Computed values

Formula  System  Method  h_Pd above the clean-surface top atomic plane [angstrom]  off-centre displacement of the palladium atom [angstrom]  Pd–Ni nearest-neighbour distance [angstrom]  Pd–Si nearest-neighbour distance [angstrom]  Bader charge on Pd [e]  Maximum host-atom displacement Δr_max [angstrom]
Pd in place of one Si atom in the top plane of the Ni/Si-terminated NiSi(010) surface  axes b < a < c  rev-vdW-DF2  0.30  0.61  2.55  2.60  -0.28  0.33